DFT results

crystal; case; functional; density of electronic states g(E) within roughly 0.4 eV on either side of the Fermi level [states/eV per atom]
fluorite-type lanthanum dihydride; neutral La vacancy, 48-atom host supercell; r²SCAN+D3(BJ); 0.285